Calculated properties

formula, space group, system, functional, result
monoclinic SnBiSbTe4, "P2/m, No. 10", "sheet, 2-layer", SG4, hole mass (harmonic mean over directions) 0.882 m_e
orthorhombic pentatantalum trisilicide (Ta5Si3), "Fmmm, No. 69", "Si-site Cd (10-fold site), site fraction 1/12", PET-OMat-S (machine-learned potential), substitution energy 2.46 eV